DFT results

[r2SCAN] wurtzite GaN doped with 33.3% Gd on the cation sites, zero stress, one Ga32Gd16N48 special quasirandom structure (SQS), single-domain (remark: not checked against measurements): elastic constant C11 = 224 GPa, elastic constant C12 = 119 GPa, elastic constant C13 = 113 GPa, elastic constant C33 = 222 GPa, elastic constant C44 = 57 GPa
[LDA] wurtzite AlN doped with 16.7% Gd on the cation sites, (0001) layer biaxially strained by +2%, one quasi-random Al40Gd8N48 structure, one polar domain (remark: not checked against measurements): elastic constant C11 = 286 GPa, elastic constant C12 = 120 GPa, elastic constant C13 = 115 GPa, elastic constant C33 = 255 GPa, elastic constant C44 = 98 GPa
[PBEsol] AlN (wurtzite), Be content 4.17% and Ge content 4.17% of cation sites, zero stress, one Al44Be2Ge2N48 special quasirandom structure (SQS), single-domain (remark: not checked against measurements): elastic constant C11 = 376 GPa, elastic constant C12 = 134 GPa, elastic constant C13 = 105 GPa, elastic constant C33 = 355 GPa, elastic constant C44 = 110 GPa
[r2SCAN+rVV10] polar Pca2₁ phase of HfO2 with 12.5 cat.% Sc and compensating vacancies on 3.12% of O sites, biaxially strained (0%) (111) film, one Hf28Sc4O62 special quasi-random supercell, monodomain state, direction 1 the long axis and direction 3 the polar axis, with P measured from fluorite (remark: not checked against measurements): elastic constant C11 = 380 GPa, elastic constant C22 = 399 GPa, elastic constant C33 = 398 GPa, elastic constant C23 = 131 GPa, elastic constant C13 = 114 GPa, elastic constant C12 = 149 GPa
[r2SCAN+rVV10] polar orthorhombic ZrO2 whose cation sites are 6.25% Y and 3.12% Ge, with 1.56% of the O sites vacant to compensate, no applied stress, random alloy modelled by one Zr29Y2GeO63 SQS, single-domain, axis convention: 1 the longest axis, 3 parallel to P on the fluorite-referenced branch (remark: not checked against measurements): elastic constant C11 = 326 GPa, elastic constant C22 = 378 GPa, elastic constant C33 = 378 GPa, elastic constant C23 = 127 GPa, elastic constant C13 = 107 GPa, elastic constant C12 = 134 GPa
[PBEsol] polar Pca2₁ phase of Hf0.5Zr0.5O2 with 6.25 cat.% Sr and compensating vacancies on 3.12% of O sites, biaxially strained (-2%) (001) film, one Hf15Zr15Sr2O62 special quasi-random supercell, monodomain state, direction 1 the long axis and direction 3 the polar axis, with P measured from fluorite (remark: not checked against measurements): elastic constant C11 = 388 GPa, elastic constant C22 = 331 GPa, elastic constant C33 = 367 GPa, elastic constant C23 = 129 GPa, elastic constant C13 = 134 GPa, elastic constant C12 = 173 GPa
[r2SCAN+rVV10] wurtzite AlN with Mg on 16.7% of the cation sites and Ta on 8.33% of the cation sites, (0001) film at 0% biaxial strain, one quasi-random Al36Mg8Ta4N48 cell, single domain (remark: not checked against measurements): elastic constant C11 = 340 GPa, elastic constant C12 = 134 GPa, elastic constant C13 = 113 GPa, elastic constant C33 = 285 GPa, elastic constant C44 = 104 GPa
[PBEsol] Al0.75Sc0.25N (wurtzite), Zn content 4.17% and Si content 4.17% of cation sites, zero stress, one Al32Sc12Si2Zn2N48 special quasirandom structure (SQS), single-domain (remark: not checked against measurements): elastic constant C11 = 308 GPa, elastic constant C12 = 144 GPa, elastic constant C13 = 127 GPa, elastic constant C33 = 227 GPa, elastic constant C44 = 95 GPa
[LDA] polar Pca2₁ phase of Hf0.5Zr0.5O2 with 6.25 cat.% Ga and compensating vacancies on 1.56% of O sites, no applied stress, random alloy modelled by one Hf15Zr15Ga2O63 SQS, single-domain, axis convention: 1 the longest axis, 3 parallel to P on the fluorite-referenced branch (remark: not checked against measurements): elastic constant C11 = 362 GPa, elastic constant C22 = 398 GPa, elastic constant C33 = 399 GPa, elastic constant C23 = 139 GPa, elastic constant C13 = 121 GPa, elastic constant C12 = 153 GPa
[r2SCAN] HfO2:Zr (Pca2₁, Zr on 75% of cation sites), no applied stress, random alloy modelled by one Zr24Hf8O64 SQS, single-domain, axis convention: 1 the longest axis, 3 parallel to P on the fluorite-referenced branch (remark: not checked against measurements): elastic constant C11 = 365 GPa, elastic constant C22 = 395 GPa, elastic constant C33 = 388 GPa, elastic constant C23 = 128 GPa, elastic constant C13 = 105 GPa, elastic constant C12 = 140 GPa
[LDA] HfO2:Ti (Pca2₁, Ti on 3.12% of cation sites), no applied stress, random alloy modelled by one Hf31TiO64 SQS, single-domain, axis convention: 1 the longest axis, 3 parallel to P on the fluorite-referenced branch (remark: not checked against measurements): elastic constant C11 = 425 GPa, elastic constant C22 = 417 GPa, elastic constant C33 = 402 GPa, elastic constant C23 = 139 GPa, elastic constant C13 = 131 GPa, elastic constant C12 = 169 GPa
[r2SCAN] GaN (wurtzite), Ca content 8.33% and Ti content 8.33% of cation sites, zero stress, one Ga40Ca4Ti4N48 special quasirandom structure (SQS), single-domain (remark: not checked against measurements): elastic constant C11 = 302 GPa, elastic constant C12 = 130 GPa, elastic constant C13 = 104 GPa, elastic constant C33 = 303 GPa, elastic constant C44 = 81 GPa
[LDA] wurtzite AlN doped with 25% Sc on the cation sites, (0001) layer biaxially strained by +3%, one quasi-random Al36Sc12N48 structure, one polar domain (remark: not checked against measurements): elastic constant C11 = 300 GPa, elastic constant C12 = 136 GPa, elastic constant C13 = 134 GPa, elastic constant C33 = 148 GPa, elastic constant C44 = 125 GPa
[r2SCAN+rVV10] polar orthorhombic (Pca21) HfO2 with N on 9.38% of the anion sites and compensating vacancies on 4.69% of the O sites, stress-free, Hf32O55N6 cell, single domain, axis 1 the long one and 3 along the polarization as counted from fluorite (remark: not checked against measurements): elastic constant C11 = 388 GPa, elastic constant C22 = 415 GPa, elastic constant C33 = 442 GPa, elastic constant C23 = 146 GPa, elastic constant C13 = 120 GPa, elastic constant C12 = 151 GPa
[HSE06] Sc,Nb-codoped polar orthorhombic ZrO2 (Pca2₁) with 3.12% Sc and 3.12% Nb on the cation sites, no applied stress, random alloy modelled by one Zr30ScNbO64 SQS, single-domain, axis convention: 1 the longest axis, 3 parallel to P on the fluorite-referenced branch (remark: not checked against measurements): elastic constant C11 = 339 GPa, elastic constant C22 = 399 GPa, elastic constant C33 = 394 GPa, elastic constant C23 = 128 GPa, elastic constant C13 = 95 GPa, elastic constant C12 = 128 GPa
[r2SCAN+rVV10] polar Pca2₁ phase of ZrO2 with 6.25 cat.% Tb and compensating vacancies on 1.56% of O sites, no applied stress, random alloy modelled by one Zr30Tb2O63 SQS, single-domain, axis convention: 1 the longest axis, 3 parallel to P on the fluorite-referenced branch (remark: not checked against measurements): elastic constant C11 = 356 GPa, elastic constant C22 = 379 GPa, elastic constant C33 = 381 GPa, elastic constant C23 = 132 GPa, elastic constant C13 = 117 GPa, elastic constant C12 = 148 GPa